compound, case, theory, remark, NQCC C_Q for ¹⁷O [MHz]
amorphous InGaZnO4 of low density (5.53 g/cm³), "O atom (bonded to 2 In and 1 Ga; 2.58 Å from the defect) at interstitial H (charge -1; as a hydroxyl; nearest metals Ga at 2.3 Å, Zn at 2.6 Å, In at 2.8 Å, In at 2.8 Å and Zn at 2.9 Å)", LAK on r2SCAN geometries, "such values missed their lab check; a learned potential made the glass; it may ionize in a larger cell; metals trap two of the electrons, and in HSE06 such forms are almost never as stable as charge +1; includes a lasting rearrangement of the glass", 5.45